r²SCAN+rVV10 gives CaCo2Si2 (I4/mmm) (+3% uniaxial strain along [110]) a density of states N(E) averaged over approximately EF ± 0.2 eV of 0.411 states/eV per atom, a strain energy Es of 9.924 meV/atom and an axial stress under uniaxial loading (tensile positive) of 7.162 GPa.